Simulation summary

PbLaPaO2 in I4mm / HSE06 / computed E_gap: 0.0 eV
NaSrRhH6 in F-43m / HSE06 / computed E_gap: 4.4 eV
Zn(NH3)2Cl2 in Ima2 / HSE06 / computed E_gap: 5.9 eV
BaAu11Al in C2/m / r2SCAN / computed E_gap: 0.0 eV